dehydrated amorphous SiO2 surface exposing strained silicon atoms and bearing 1.4 free OH groups per square nanometer, C atom (bonded to 3 H and C; 2.8 Å above the adsorbate-free surface's top heavy atom) of intact adsorbed SiMe3(NEt2), coverage 0.69 per nm² by HSE06 ΔSCF on r2SCAN+rVV10 geometries (remark: its lab check passed, but had no case like this; one small patch, and a learned potential made the glass; the surface is metastable, as it has a lower form) -> C 1s binding energy (referenced to the vacuum level of the adsorbate-free surface, calibrated to one measured line) 291.44 eV